First-principles data

compound & space group & case & functional & electron affinity [eV] \\
\hline
ZnCd$_2$Te$_3$ (100) & I$\bar{4}$m2 & 6.7 Å thin film & revPBE+D3(BJ) & 3.33 \\